Simulation summary

| Formula | System | Method | Remark | Free energy rise between the two structures that determine the ωB97M-V barrier (25 °C) [kJ mol⁻¹] |
|---|---|---|---|---|
| the aqueous cleavage of the Si-Ge bond of Si(OSiH3)2(GeH3)-GeH3 (a cluster model of SiGe under its native oxide) by HF | 3 further explicit waters, etchant at 1 mol/L, associative path | B3LYP-D4/C-PCM | this method missed its lab check; ωB97M-V's barriers for Ge and SiGe are far above those from measured etch rates | 90.4 |
| H2SO4-mediated Ge–O cleavage of Ge(OH)3-OSiH3 in water (cluster model for the oxide of SiGe) | 3 additional explicit water molecules, 1 M preassociated etchant, associative pathway | B3LYP-D4/C-PCM | this method missed its lab check | 32.0 |
| aqueous cleavage of the Hf-O bond of HfF3-OSi(OH)3 (a cluster model of a silicate of Hf) by water | 3 extra explicit H2O, pure water, hydrolysis reaction | B3LYP-D4/C-PCM | this method missed its lab check; rough, as its top isn't a saddle; the metal has fewer neighbors than in many solids, so may react far more easily than its film; the metal may hold too few waters; ωB97M-V's barriers on metals are below measured ones; forms with a further bridge, which can be much lower, were left out | 65.0 |
| aqueous cleavage of the Hf-O bond of Hf(OH)3-OY(OH)2(H2O) (a cluster model of doped or mixed HfO2) by HF2⁻ | 3 additional explicit waters, etchant concentration 1 mol/L, via initial coordination of the entering group to the metal | B3LYP-D4/C-PCM | this method missed its lab check; rough, as its top isn't a saddle; the metal has fewer neighbors than in many solids, so may react far more easily than its film; the metal may hold too few waters; ωB97M-V's barriers on metals are below measured ones; forms with a further bridge, which can be much lower, were left out | 38.5 |
| the aqueous cleavage of the Si-O bond of Si(OH)3-OHf(OH)3 (a cluster model of a silicate of Hf) by HF | 3 further explicit waters, etchant at 1 mol/L, associative path | B3LYP-D4/C-PCM | this method missed its lab check; the metal has fewer neighbors than in many solids, so may react far more easily than its film; the metal may hold too few waters; forms with a further bridge, which can be much lower, were left out | 78.2 |
| aqueous cleavage of the Si-O bond of Si(OH)-O at a corner of the prism Si6O9, on the edge between its two triangles, whose other corners bear H (a cluster model of SiO2) by acid hydrolysis with H3O⁺ | 3 added explicit waters, c(etchant) = 1 mol/L, along the associative path | B3LYP-D4/C-PCM | this method missed its lab check; probably too high, as the hydronium must stay beside the bond | 101.8 |
| aqueous cleavage of the Si-O bond of Si(CH2Cl)(OH)2-OSiH3 (a cluster model of a low-k film or a silane's monolayer) by water | model with 3 extra explicit waters, reacting associatively in pure water | B3LYP-D4/C-PCM | this method missed its lab check | 96.9 |
| reaction in water in which the HO2⁻ anion oxidizes the Ge–H bond of the Ge cluster model Ge(GeH3)3-H | extra explicit H2O: 3, etchant: 1 mol/L, mechanism: one-step oxidation | B3LYP-D4/C-PCM | this method missed its lab check; ωB97M-V's barriers for Ge and SiGe are far above those from measured etch rates | 97.7 |
| Y–O bond cleavage in YF2(H2O)-OY(OH)2(H2O) (a cluster model of Y2O3) by HF in aqueous solution | 3 additional explicit waters, etchant concentration 1 mol/L, via initial coordination of the entering group to the metal | B3LYP-D4/C-PCM | this method missed its lab check; the metal has fewer neighbors than in many solids, so may react far more easily than its film; the metal may hold too few waters; ωB97M-V's barriers on metals are below measured ones; forms with a further bridge, which can be much lower, were left out | 39.5 |
| In–P oxidation by H2O2(aq) in InP modeled as the In(OH)2(H2O)-PH2 cluster | 3 additional explicit water molecules, 1 M etchant, stepwise oxidation | B3LYP-D4/C-PCM | this method missed its lab check; the metal has fewer neighbors than in many solids, so may react far more easily than its film; the metal may hold too few waters; ωB97M-V's barriers on metals are below measured ones | 98.0 |
| the aqueous cleavage of the Si-O bond of SiH2(OSiH3)-OSiH3 (a cluster model of hydrogen silsesquioxane) by H3PO4 | 3 further explicit waters, etchant at 1 mol/L, associative path | B3LYP-D4/C-PCM | this method missed its lab check | 69.5 |
| aqueous cleavage of the Sn-O bond of Sn(OH)3-OGa(OH)2(H2O) (a cluster model of an oxide of In, Ga, Zn or Sn, such as IGZO or ITO) by oxalic acid | 3 additional explicit waters, etchant concentration 1 mol/L, via initial coordination of the entering group to the metal | B3LYP-D4/C-PCM | this method missed its lab check; the metal has fewer neighbors than in many solids, so may react far more easily than its film; the metal may hold too few waters; ωB97M-V's barriers on metals are below measured ones; forms with a further bridge, which can be much lower, were left out | 47.0 |